Simulation summary

cubic Cu2O (space group #224), Cd dopant on a Cu site (Cd_Cu) by DFT-HSE06 (remark: spin-orbit coupling matters here, and is left out; this method missed its lab check) => (+/0) CTL above the VBM 1.28 eV, (+/0) CTL below the CBM 0.76 eV
wurtzite GaN (space group P63mc), P on N's site next to P on N's site, in its lowest form at each charge by DD-r²SCAN (remark: not checked against measurements) => (2+/0) CTL above the VBM 1.00 eV, pressure coefficient of the (+2/0) transition level relative to the valence band maximum 5 meV/GPa, pressure coefficient of the depth of the (+2/0) charge transition level below the conduction band edge 32 meV/GPa
beta-N4Si3, Nb dopant on a Si site (Nb_Si), net spin 0 μB at charge -3 and 1 μB at charge -4, in a metastable form at charge -3 by DD-r²SCAN (remark: one charge is never the lowest (negative U); an unsure charge correction) => (3-/4-) CTL above the VBM 5.49 eV, (3-/4-) CTL below the CBM 1.46 eV
monoclinic Ga2O3, Re dopant on a Ga site (Re_Ga), in its lowest form at each charge by DD-r²SCAN (remark: not checked against measurements) => (2+/+) CTL above the VBM 2.25 eV, pressure coefficient of the (+2/+1) transition level relative to the valence band maximum 3 meV/GPa, pressure coefficient of the depth of the (+2/+1) charge transition level below the conduction band edge 42 meV/GPa
orthorhombic AsGeSe (space group #52), Al interstitial (Al_i) by DD-RSH-CAM (remark: a lower state may be missing; this method missed its lab check) => (3+/+) CTL above the VBM 1.19 eV, (3+/+) CTL below the CBM 1.29 eV, (+/-) CTL above the VBM 1.66 eV, (+/-) CTL below the CBM 0.82 eV
hexagonal La2O3 (space group #164), Cr dopant on a La site (Cr_La) by r²SCAN with HSE06 band edges (remark: less sure for a partly filled d or f shell; r2SCAN misplaces the host's 4f levels; a charge may not be stable; the host's gap may be too narrow; this method missed its lab check) => (2-/3-) CTL above the VBM 4.75 eV, (2-/3-) CTL below the CBM 0.53 eV
B-O5Ta2 (space group #15), Cu dopant on a Ta site (Cu_Ta) by r²SCAN with HSE06 band edges (remark: less sure for a partly filled d or f shell; the host's gap is unsure; this method missed its lab check) => (3-/4-) CTL above the VBM 3.97 eV, (3-/4-) CTL below the CBM 0.77 eV
diamond cubic Si (space group Fd-3m), C on Si's site next to a vacancy of Si, net spin 1 μB at charge +1 and 0 μB at charge 0 by DFT-HSE06 (remark: the spin is unsure; may be a broken-symmetry spin state) => (+/0) CTL above the VBM 0.21 eV, (+/0) CTL below the CBM 0.93 eV
Mo on Zr's site in free-standing monolayer 1T-ZrS2 by DFT-HSE06 (remark: such values missed their lab check) => (+/0) CTL above the VBM 0.51 eV, (+/0) CTL below the CBM 1.55 eV, ε(+1/0) vs. vacuum -6.60 eV, (0/-) CTL above the VBM 1.05 eV, (0/-) CTL below the CBM 1.01 eV, ε(0/-1) vs. vacuum -6.06 eV
Ge, Ti interstitial (Ti_i) by DFT-HSE06 (remark: an unsure finite-size correction; a lower state may be missing; spin-orbit coupling matters here, and is left out; less sure for a partly filled d or f shell; a charge may not be stable; this method missed its lab check) => (2+/+) CTL above the VBM 0.14 eV, (2+/+) CTL below the CBM 0.62 eV
InP, Rh dopant on an In site (Rh_In) by G₀W₀@r²SCAN + r²SCAN+rVV10 relaxation energies (remark: less sure for a partly filled d or f shell; not converged with the cell's size; not checked against measurements) => (+/0) CTL above the VBM 0.77 eV, (0/-) CTL above the VBM 0.99 eV; vs experiment: InP (F-43m): defect level above the valence band 0.73 eV (for Rh, single acceptor, substitutional on cation site, hole trap, approximate, deep level transient spectroscopy)
4H-CSi, Sc dopant on a Si site (Sc_Si), on the quasi-cubic site of Si, net spin 1 μB at charge 0 and 0 μB at charge -1 by DD-r²SCAN => (0/-) CTL above the VBM 0.64 eV, (0/-) CTL below the CBM 2.87 eV; vs experiment: CSi (6H, P63mc): defect level above the valence band 0.24 eV (for Sc, acceptor), defect level above the valence band 0.24 eV (for Sc, acceptor, thermal ionisation)
monoclinic Al3N4Y (space group #8), Sb dopant on an Al site (Sb_Al), an ordered alloy, on the 2a site with 4 N neighbours at a mean 1.96 Å by DFT-HSE06 (remark: the host's gap may be too narrow) => (2+/0) CTL above the VBM 1.92 eV, (2+/0) CTL below the CBM 1.82 eV, (0/2-) CTL above the VBM 2.85 eV, (0/2-) CTL below the CBM 0.89 eV
rutile F2Mg, Sn dopant on a Mg site (Sn_Mg) by G₀W₀@r²SCAN + r²SCAN relaxation energies (remark: an unsure finite-size correction; a charge may not be stable; the host's gap may be too narrow; not converged with the cell's size; not checked against measurements) => (2+/+) CTL above the VBM 6.00 eV
α-GeSe (space group #62), Sb dopant on a Se site (Sb_Se) by r²SCAN+rVV10 with HSE06 band edges (remark: a charge may not be stable; this method missed its lab check) => (+/0) CTL above the VBM 0.05 eV, (+/0) CTL below the CBM 1.31 eV, (0/-) CTL above the VBM 0.16 eV, (0/-) CTL below the CBM 1.20 eV
Mo-site N in free-standing MoSi2N4 single layer by dielectric-dependent range-separated hybrid r²SCAN (remark: such values missed their lab check) => (+/0) CTL above the VBM 0.58 eV, (+/0) CTL below the CBM 2.27 eV, ε(+1/0) vs. vacuum -5.45 eV, (0/-) CTL above the VBM 1.61 eV, (0/-) CTL below the CBM 1.24 eV, ε(0/-1) vs. vacuum -4.42 eV
hafnon (HfO4Si), Al interstitial (Al_i) by r²SCAN with HSE06 band edges (remark: a lower state may be missing; an unsure finite-size correction; the host's gap may be too narrow; the carriers probably lie mostly on the host's atoms) => (3+/+) CTL above the VBM 4.75 eV, (3+/+) CTL below the CBM 2.49 eV
cubic AsB (space group #216), F interstitial (F_i) by DD-RSH-CAM (remark: a lower state may be missing; this method missed its lab check) => (+/0) CTL above the VBM 0.75 eV, (+/0) CTL below the CBM 1.04 eV, (0/-) CTL above the VBM 1.07 eV, (0/-) CTL below the CBM 0.73 eV
monoclinic HfO2 (space group P21/c), N on O's site, on the O site with 3 Hf neighbours at a mean 2.08 Å, net spin 0 μB at charge +1 and 1 μB at charge 0 by DFT-HSE06 (remark: one charge is never the lowest (negative U)) => (+/0) CTL above the VBM 1.77 eV, (+/0) CTL below the CBM 3.95 eV
Zr on Mo's site in free-standing monolayer 2H-MoS2 by dielectric-dependent range-separated hybrid r²SCAN (remark: such values missed their lab check) => (+/0) CTL above the VBM 0.26 eV, (+/0) CTL below the CBM 2.49 eV, ε(+1/0) vs. vacuum -6.40 eV, (0/-) CTL above the VBM 1.16 eV, (0/-) CTL below the CBM 1.60 eV, ε(0/-1) vs. vacuum -5.50 eV
monoclinic B4C (space group #8), W interstitial (W_i) by r²SCAN with HSE06 band edges (remark: a lower state may be missing; spin-orbit coupling matters here, and is left out; less sure for a partly filled d or f shell; a charge may not be stable; the host's gap may be too narrow) => (2+/+) CTL above the VBM 1.64 eV, (2+/+) CTL below the CBM 2.16 eV, (+/0) CTL above the VBM 1.68 eV, (+/0) CTL below the CBM 2.12 eV, (2-/3-) CTL above the VBM 3.74 eV, (2-/3-) CTL below the CBM 0.06 eV
zeta-Nb2O5, Mo interstitial (Mo_i) by DFT-HSE06 (remark: a lower state may be missing; the guest may have taken a host atom's site; less sure for a partly filled d or f shell; the host's gap is unsure; this method missed its lab check) => (5+/3+) CTL above the VBM 2.76 eV, (5+/3+) CTL below the CBM 1.41 eV
Se-site Cl in free-standing InSe single layer by r²SCAN+rVV10 (remark: a shallow level, mostly set by the cell's size; depends on the cell's size; such values missed their lab check) => (+/0) CTL above the VBM 1.67 eV, (+/0) CTL below the CBM 0.40 eV, ε(+1/0) vs. vacuum -4.60 eV
monoclinic GaInO4Zn (space group #10), Ag dopant on a Ga site (Ag_Ga), with its cations ordered, in its lowest form at each charge by DFT-r2SCAN (remark: not checked against measurements) => (0/-) CTL above the VBM 0.91 eV, pressure coefficient of the (0/-1) transition level relative to the valence band maximum 8 meV/GPa, pressure coefficient of the depth of the (0/-1) charge transition level below the conduction band edge 11 meV/GPa
α-quartz O2Si (space group #154), Sb dopant on a Si site (Sb_Si) by DD-RSH-CAM (remark: the host's gap may be too wide; this method missed its lab check) => (-/3-) CTL above the VBM 10.52 eV, (-/3-) CTL below the CBM 0.40 eV
single Sn impurity atom in amorphous BN with sp² bonding, mean over cells' lowest sites by DFT-r2SCAN (remark: not checked against measurements; the glass is a bond-switching model; charge or spin leaves the guest in some cells) => (2+/+) CTL above the VBM 1.15 eV
Al2MgO4 spinel (space group #227), La dopant on an Al site (La_Al) by r²SCAN with HSE06 band edges + a polaron self-interaction correction (remark: less sure for a partly filled d or f shell; the host's gap may be too narrow) => (+/0) CTL above the VBM 1.17 eV, (+/0) CTL below the CBM 6.01 eV
intralayer interstitial Ni in free-standing monolayer MoTe2 (2H phase) by DFT-HSE06 (remark: a charge is only barely stable; such values missed their lab check) => (+/0) CTL above the VBM 0.02 eV, (+/0) CTL below the CBM 1.55 eV, ε(+1/0) vs. vacuum -5.20 eV
sinoite (N2OSi2), vacancy on the N sublattice (V_N), net spin 0 μB at charge -1 and 1 μB at charge -2 by DD-r²SCAN => (-/2-) CTL above the VBM 7.05 eV, (-/2-) CTL below the CBM 1.00 eV
an adatom of Ni on free-standing monolayer PdSe2 (pentagonal) by r²SCAN+rVV10 (remark: such values missed their lab check) => (0/-) CTL above the VBM 1.24 eV, (0/-) CTL below the CBM 0.37 eV, ε(0/-1) vs. vacuum -4.37 eV
TeZn, H dopant on a Te site (H_Te) by DD-RSH-CAM (remark: spin-orbit coupling matters here, and is left out; this method missed its lab check) => (+/-) CTL above the VBM 1.63 eV, (+/-) CTL below the CBM 1.17 eV, (-/2-) CTL above the VBM 2.33 eV, (-/2-) CTL below the CBM 0.47 eV
P_Se defect in a free-standing 1T-SnSe2 monolayer by dielectric-dependent range-separated hybrid r²SCAN (remark: the same atoms are lower as another defect; such values missed their lab check) => (+/-) CTL above the VBM 1.28 eV, (+/-) CTL below the CBM 1.08 eV, ε(+1/-1) vs. vacuum -5.76 eV